Calculated properties

According to CCSD(T)//ωB97X-D3(BJ), the gas-phase dissociative ionization e⁻ + SbH2(NiPr2) → SbH2⁺ + NiPr2 + 2 e⁻ (remark: not checked against measurements) has a thermochemical reaction threshold ΔE(0 K) of 10.59 eV.